Simulation summary

[PBEsol] Au2AgSn (P4/mmm), Cd substituting for Ag, 1 in 8: substitutional energy = -0.14 eV